HCOOH(ads) → HCOO(ads) + H(ads) on the Ir(111) surface by rev-vdW-DF2 → O-H distance in the transition state (breaking bond) 1.61 Å, magnitude of the transition state's imaginary frequency (rigid slab) 222 cm-1, net Bader charge on the adsorbate in the transition state -0.34 e, zero-point correction to the forward barrier -0.15 eV
CH₃CHOH(ads) → CH₃CHO(ads) + H(ads) on the Mo(110) surface by rev-vdW-DF2 → O-H distance in the transition state (breaking bond) 1.31 Å, magnitude of the transition state's imaginary frequency (rigid slab) 1345 cm-1, net Bader charge on the adsorbate in the transition state -0.76 e, zero-point correction to the forward barrier -0.22 eV
reaction H2O* + O* → 2 OH* on Si-terminated tetragonal MoSi2(112) precovered with 14.5 O per nm², 1.24 nm² cell by rev-vdW-DF2 (remark: the layer has a lower arrangement that the search missed; the surface itself rearranges; the layer rearranges into a lower form than its reference; may include a further rebuilding of the surface) → O-H distance in the transition state (breaking bond) 1.23 Å, H-O distance in the transition state (forming bond) 1.24 Å, magnitude of the transition state's imaginary frequency (rigid slab) 693 cm-1, net Bader charge on the adsorbate in the transition state -1.52 e, zero-point correction to the forward barrier -0.11 eV
OH* → H* + O* on Rh(111) by rev-vdW-DF2 → O-H distance in the transition state (breaking bond) 1.36 Å, magnitude of the transition state's imaginary frequency (rigid slab) 1332 cm-1, net Bader charge on the adsorbate in the transition state -0.57 e, zero-point correction to the forward barrier -0.19 eV
H loss from adsorbed CH₃CH₂OH to give CH₃CH₂O* and H* on Ru(0001) after preadsorption of 1.9 C5H5 per nm², 1.59 nm² cell by rev-vdW-DF2 → O-H distance in the transition state (breaking bond) 1.40 Å, magnitude of the transition state's imaginary frequency (rigid slab) 1195 cm-1, net Bader charge on the adsorbate in the transition state -0.40 e, zero-point correction to the forward barrier -0.24 eV